Calculations on tricarbonyl(trimethylenemethane)ruthenium adsorbed on a full inhibitor layer of butyltrihydroxysilane (bound by Si(nBu)(OH)3 → SiC4H11O3* + H*; 2.8 per nm²), less one molecule per cell, on methyl-functionalized amorphous SiO2 (model of SiOCH) with 2.8 Si-CH3/nm² and 1.4 OH/nm² (slab cell with a surface area of 1.45 nm²) with rev-vdW-DF2//r²SCAN+rVV10 (remark: not checked against measurements; one patch of a glass that a learned potential made; the slab may have a lower form) yield a molecular E_ads, negative for exothermic adsorption of -0.67 eV.